compound & system & theory & remark & ⁶⁹Ga isotropic hyperfine coupling [MHz] & dipolar hyperfine coupling T(⁶⁹Ga) (A∥ = A_iso + 2T) [MHz] \\
\hline
wurtzite GaN & substitutional Li impurity at the Ga site complexed with an interstitial Li atom, charge 0, spin 1/2, about Cs symmetry, nucleus: Ga with 4 N at 1.93 to 1.96 Å, 1.94 Å from the atom with the most spin & PBEsol on HSE06 geometries & the isotropic part lacks core polarization & -58.7 & -1.43 \\